Q: What does r2SCAN+rVV10 give for an Al atom (in C4H13AlN; bonded to 2 H and N, and to 3 Cu of the surface) of reacted AlH3(NEtMe2) (split into C4H13AlN (on Cu) and H (on Cu)) on pristine copper (111) substrate (θ = 1.14 nm⁻²) (remark: other products may be lower)?
A: The smallest bonded Al–H distance is 1.59 Å, the length of the longest aluminum–hydrogen bond is 1.77 Å, the d(Al–N) is 2.06 Å, the shortest adsorbate–surface Al–Cu distance is 2.38 Å, the maximum Al–Cu bond distance to the substrate is 2.76 Å and the z coordinate relative to the highest non-hydrogen atom of the slab without adsorbate is 2.1 Å.